| crystal | case | functional | remark | water coverage [H2O per nm²] |
|---|---|---|---|---|
| polar orthorhombic Hf0.5Zr0.5O2 (Pca2_1) (001) surface | polar axis c, with water at a chemical potential of -1.0 eV from a free molecule's energy at 0 K, lowest termination found, mean of both sides, with H⁺ taken off on the polarization's positive face and H⁺ added on its negative one | r²SCAN+rVV10 | not checked against measurements | 7.6 |
| polar orthorhombic ZrO2 (Pca2_1) (111) surface | polar axis c, with water at a chemical potential of -1.0 eV from a free molecule's energy at 0 K, lowest termination found, mean of both sides, with H⁺ taken off on the polarization's positive face and H⁺ added on its negative one | r²SCAN+rVV10 | not checked against measurements | 6.6 |